Calculated properties

crystal & space group & case & experiment & functional & calculated band gap [eV] \\
\hline
MoNbN & Pmn2$_1$ & - & - & r2SCAN+SOC & 0.0 \\
In$_3$Al$_3$P$_4$As$_2$ & P3m1 & - & - & r2SCAN-L & 1.1 \\
ordered YIn$_{1.5}$Ga$_{1.5}$N$_4$ & P3m1 & - & - & BLYP & 0.6 \\
chalcopyrite copper gallium telluride & - & - & band gap = 1.24 eV (chalcopyrite, direct) & r2SCAN & 0.7 \\
ordered Cd$_{0.4}$Zn$_{0.6}$O & Cm & uniaxial strain ε = +2.4% along [100] & Cd0.4Zn0.6O (alloy, wurtzite, P63mc): optical gap = 2.95 eV (direct, electrodeposited polycrystalline film, optical transmission) & DD-RSH-CAM & 2.4 \\
MoTi$_3$Si$_2$ & P$\bar{3}$m1 & using the Ti$_3$MoAl$_2$ cell parameters & - & HSE06 & 0.0 \\
Ag$_5$Mg & P$\bar{6}$2m & - & - & PBEsol & 0.0 \\
GaInYSc & P4mm & using the LaYInGa cell parameters & - & rSCAN & 0.0 \\